Computed values

compound; symmetry; method; average volume per atom [Å3/atom]
triclinic CdHg5Te6; P1, No. 1; DFT-PBEsol; 30